At the transition-state theory on r2SCAN+rVV10 level, the reaction Ge-O + HBr → Ge-Br + H-O of one molecule with one Ge-O bond in amorphous GeO2 (at one 1.74 Å bond picked for a low transition state, with the attacked Ge bonded to 4 O, and the leaving O to 2 Ge at an angle of 131° to the bond) (remark: not checked against measurements; a learned potential made the glass; rough, as the saddle's unstable mode wasn't resolved; the attacked bond doesn't fully break; a higher saddle may lie on the way; no tunnelling or back reaction) shows a log10 of the pre-exponential factor in s⁻¹ at 25 °C, including the zero-point contribution of 12.9, a log10 rate coefficient (s⁻¹, molecule already at the bond, 400 °C) of 11.3, a log₁₀ k<sub>eff</sub> (effective rate per bond in s⁻¹, equilibrium with 1 bar gas, 400 °C) of 5.8, a log10 of the pre-exponential factor in s⁻¹ at 400 °C, including the zero-point contribution of 12.4, a log10 rate coefficient (s⁻¹, molecule already at the bond, 900 °C) of 11.7 and a log₁₀ k<sub>eff</sub> (effective rate per bond in s⁻¹, equilibrium with 1 bar gas, 900 °C) of 5.7.
According to transition-state theory on r2SCAN+rVV10, the reaction Si-O + HBr → Si-Br + H-O of one molecule with one Si-O bond in amorphous SiO<sub>2</sub> with one OH group per six Si atoms (Si<sub>36</sub>O<sub>75</sub>H<sub>6</sub> model) (single typical site: bond length 1.61 Å, Si under attack with 4 O neighbors, departing O with 2 Si neighbors and a bond angle of 156°) (remark: not checked against measurements; the glass is a bond-switching model; no tunnelling or back reaction) has a log10 of the pre-exponential factor in s⁻¹ at 25 °C, including the zero-point contribution of 11.5, a log10 rate coefficient (s⁻¹, molecule already at the bond, 400 °C) of -3.7, a log₁₀ k<sub>eff</sub> (effective rate per bond in s⁻¹, equilibrium with 1 bar gas, 400 °C) of -10.4, a log10 of the pre-exponential factor in s⁻¹ at 400 °C, including the zero-point contribution of 11.6, a log10 rate coefficient (s⁻¹, molecule already at the bond, 900 °C) of 2.9 and a log₁₀ k<sub>eff</sub> (effective rate per bond in s⁻¹, equilibrium with 1 bar gas, 900 °C) of -3.7.
According to transition-state theory on r2SCAN+rVV10, the reaction Te-O + H2O → Te-OH + H-O of one molecule with one Te-O bond in TeO<sub>2</sub> with an amorphous structure (single typical site: bond length 2.02 Å, Te under attack with 4 O neighbors, departing O with 2 Te neighbors and a bond angle of 119°) (remark: not checked against measurements; a learned potential made the glass; the attacked bond doesn't fully break; no tunnelling or back reaction) has a log10 of the pre-exponential factor in s⁻¹ at 900 °C, including the zero-point contribution of 13.6.
At the transition-state theory on r2SCAN+rVV10 level, the reaction P=O + HCl → P(Cl)-OH of one molecule with one P=O bond in borophosphosilicate glass with three B and two P to 14 Si (modelled as Si28B6P4O75) (at one 1.45 Å bond picked as typical, with the attacked P bonded to O at 1.45, O at 1.57, O at 1.57 and O at 1.58 Å, and the double bond's O to 1 P) (remark: not checked against measurements; the glass is a bond-switching model; no tunnelling or back reaction) shows a log10 of the pre-exponential factor in s⁻¹ at 25 °C, including the zero-point contribution of 10.4, a log10 rate coefficient (s⁻¹, molecule already at the bond, 400 °C) of 0.0, a log₁₀ k<sub>eff</sub> (effective rate per bond in s⁻¹, equilibrium with 1 bar gas, 400 °C) of -3.0, a log10 of the pre-exponential factor in s⁻¹ at 400 °C, including the zero-point contribution of 11.2, a log10 rate coefficient (s⁻¹, molecule already at the bond, 900 °C) of 5.1 and a log₁₀ k<sub>eff</sub> (effective rate per bond in s⁻¹, equilibrium with 1 bar gas, 900 °C) of 0.4.
According to transition-state theory on r2SCAN+rVV10, the reaction Ge-Se + H2O → Ge-OH + H-Se of one molecule with one Ge-Se bond in GeSe<sub>2</sub> with an amorphous structure (single typical site: bond length 2.4 Å, Ge under attack with 4 Se neighbors, departing Se with 2 Ge neighbors and a bond angle of 101°) (remark: not checked against measurements; a learned potential made the glass; the highest of 2 saddles; no tunnelling or back reaction) has a log10 of the pre-exponential factor in s⁻¹ at 25 °C, including the zero-point contribution of 11.1, a log10 rate coefficient (s⁻¹, molecule already at the bond, 400 °C) of 0.5, a log₁₀ k<sub>eff</sub> (effective rate per bond in s⁻¹, equilibrium with 1 bar gas, 400 °C) of -2.8, a log10 of the pre-exponential factor in s⁻¹ at 400 °C, including the zero-point contribution of 10.9, a log10 rate coefficient (s⁻¹, molecule already at the bond, 900 °C) of 4.8 and a log₁₀ k<sub>eff</sub> (effective rate per bond in s⁻¹, equilibrium with 1 bar gas, 900 °C) of 0.7.
At the transition-state theory on r2SCAN+rVV10 level, the reaction Si-CH3 + H2S → Si-SH + CH4 of one molecule with one Si-CH3 bond in OSG (SiCOH) with one methyl group per three Si atoms (modeled as Si<sub>30</sub>C<sub>10</sub>O<sub>55</sub>H<sub>30</sub>) (a single 1.84 Å bond, picked for its low TS energy, between the attacked Si (bound to 3 O, 1 C) and the leaving C (bound to 3 H, 1 Si, angles to the bond 109°, 111°, 112°)) (remark: not checked against measurements; the glass is a bond-switching model; no tunnelling or back reaction) shows a log10 of the pre-exponential factor in s⁻¹ at 25 °C, including the zero-point contribution of 11.9, a log10 rate coefficient (s⁻¹, molecule already at the bond, 400 °C) of -6.8, a log₁₀ k<sub>eff</sub> (effective rate per bond in s⁻¹, equilibrium with 1 bar gas, 400 °C) of -9.8, a log10 of the pre-exponential factor in s⁻¹ at 400 °C, including the zero-point contribution of 11.3, a log10 rate coefficient (s⁻¹, molecule already at the bond, 900 °C) of 0.7 and a log₁₀ k<sub>eff</sub> (effective rate per bond in s⁻¹, equilibrium with 1 bar gas, 900 °C) of -3.2.
According to transition-state theory on r2SCAN+rVV10, the reaction Si-Si + H2S → Si-SH + H-Si of one molecule with one Si-Si bond in silicon (amorphous, hydrogenated, 10 at.% H, cell formula H<sub>12</sub>Si<sub>108</sub>) (local geometry of one bond chosen for a low-lying saddle point: length 2.35 Å, target Si attached to 4 Si, departing Si attached to 4 Si at 99°, 104° and 119° relative to the bond) (remark: not checked against measurements; a learned potential made the glass; the highest of 2 saddles; no tunnelling or back reaction) has a log10 of the pre-exponential factor in s⁻¹ at 25 °C, including the zero-point contribution of 14.5, a log10 rate coefficient (s⁻¹, molecule already at the bond, 400 °C) of 7.8, a log10 of the pre-exponential factor in s⁻¹ at 400 °C, including the zero-point contribution of 13.5, a log10 rate coefficient (s⁻¹, molecule already at the bond, 900 °C) of 10.0 and a log10 of the pre-exponential factor in s⁻¹ at 900 °C, including the zero-point contribution of 13.2.
According to transition-state theory on r2SCAN+rVV10, the reaction Si-O + HCl → Si-Cl + H-O of one molecule with one Si-O bond in Al<sub>2</sub>SiO<sub>5</sub> with an amorphous structure (at one 1.57 Å bond of the attacked SiO4 unit, selected for low transition-state energy, the leaving O bridging 1 Si and 1 Al at an angle of 134°) (remark: not checked against measurements; a learned potential made the glass; other bonds change too; the attacked bond doesn't fully break; no tunnelling or back reaction) has a log10 of the pre-exponential factor in s⁻¹ at 25 °C, including the zero-point contribution of 11.6, a log10 of the pre-exponential factor in s⁻¹ at 400 °C, including the zero-point contribution of 12.1 and a log10 of the pre-exponential factor in s⁻¹ at 900 °C, including the zero-point contribution of 12.3.
At the transition-state theory on r2SCAN+rVV10 level, the reaction Si-C + HBr → Si-Br + H-C of one molecule with one Si-C bond in amorphous SiOCN with 11% H (modelled as Si40O40N18C10H14) (at one 1.86 Å bond picked as typical, with the attacked Si bonded to 2 O, 1 N and 1 C, and the leaving C to 2 H and 2 Si at angles of 109°, 110° and 112° to the bond) (remark: not checked against measurements; the glass is a bond-switching model; the highest of 2 saddles; a higher saddle may lie on the way; no tunnelling or back reaction) shows a log10 of the pre-exponential factor in s⁻¹ at 900 °C, including the zero-point contribution of 12.1.
According to transition-state theory on r2SCAN+rVV10, the reaction As-Se + HCl → As-Cl + H-Se of one molecule with one As-Se bond in As<sub>2</sub>Se<sub>3</sub> with an amorphous structure (attack on the As of an AsSe3 unit at one 2.42 Å bond chosen for a low saddle point, leaving Se shared by 2 As with a bridging angle of 105°) (remark: not checked against measurements; a learned potential made the glass; the attacked bond doesn't fully break; no tunnelling or back reaction) has a log10 of the pre-exponential factor in s⁻¹ at 900 °C, including the zero-point contribution of 12.8.